Calculations on C5 Hf2 Ta2 W1 (Imm2) with WC (remark: doubtful: it includes the strain energy of another functional's geometry) yield an energy of mixing from Ta4WC5 and Hf4WC5 in the Immm structure of -14.41 meV/atom.